Calculated properties

## Hf2ZrAuN (P4/mmm)
r2SCAN results
volume: 17.1 Å3/atom

## NiCo3Ti2Si4 (C222, No. 21)
PBEsol results
volume: 12.5 Å3/atom